Calculated properties

## PdAuIn (Imma)
PET-OMat-S (machine-learned potential) results
E_f: -0.32 eV/atom

## ScPtP (P-6m2)
DFT (r2SCAN) results
E_f: -1.35 eV/atom

## rhombohedral Mg₄KSb₃ (R3̄m, no. 166)
PET-MAD-S 1.6+D3(BJ) (machine-learned potential) results
E_f: -0.61 eV/atom

## Ge3SnS3Se (R3m)
DFT (LDA) results
remark: doubtful: it includes the strain energy of another functional's geometry
E_f: -0.34 eV/atom

## monoclinic ZnPSeS₂ (C2/m, no. 12)
rVV10 results
E_f: -0.42 eV/atom

## monoclinic AlCsS₂ (C2/c, no. 15)
DFT (PBEsol) results
E_f: -1.36 eV/atom

## tetragonal CuNi₂Hf₃ (P4/mmm, no. 123)
DFT (PBEsol) results
E_f: -0.31 eV/atom

## rhombohedral SnMgSe₂ (R3̄m, no. 166)
PET-OMat-S (machine-learned potential) results
E_f: -0.79 eV/atom

## monoclinic SnGaAl₃Sb₂Te (Cm, no. 8)
DFT (PBEsol) results
E_f: -0.10 eV/atom

## cubic GaCu₄Hf (F4̄3m, no. 216)
MS-B86bl results
E_f: -0.16 eV/atom

## rhombohedral Al₂In₃As₅ (R3m, no. 160)
PET-OMat-S (machine-learned potential) results
E_f: -0.30 eV/atom

## trigonal V₂Nb₃TaC₃ (P3m1, no. 156)
r2SCAN+rVV10+SOC results
E_f: -0.58 eV/atom

## trigonal MoTa₃Ge₂C₂ (P3m1, no. 156)
DFT (r2SCAN) results
E_f: -0.44 eV/atom

## monoclinic Mo₂WC₃ (Cm, no. 8)
optB88-vdW results
remark: doubtful: it includes the strain energy of another functional's geometry
E_f: -0.22 eV/atom

## monoclinic Au₂Fe₂La₃ (C2/m, no. 12)
hybrid DFT (HSE06) results
remark: doubtful: a missing or small moment may come from starting with too little spin, or none
E_f: 0.05 eV/atom

## trigonal Mo₂AlKO₈ (P3̄m1, no. 164)
hybrid DFT (HSE06) results
E_f: -2.28 eV/atom